Calculated properties

LDA gives CuNiCo4S8 (space group F-43m, No. 216) a ΔH_f of -0.7 eV per atom.
PBE+D3(BJ) gives a two-dimensional crystal of 2H-niobium disulfide (space group P63/mmc, No. 194) (5 layers) an electron work function of 6.1 eV.